Computed values

CNNbZr (P3m1, No. 156) | SevenNet-l3i5 (machine-learned potential) | bulk modulus B_0 280 GPa
GeO8Si2Sn (Immm, No. 71) | MACE-MPA-0 (machine-learned potential) | bulk modulus B_0 233 GPa
AlBr2Cl4Sc (P-1, No. 2) | PET-OMat-S (machine-learned potential) | bulk modulus B_0 24 GPa
N2OSi2 (Cmc2_1, No. 36) | SevenNet-0 (machine-learned potential) | bulk modulus B_0 138 GPa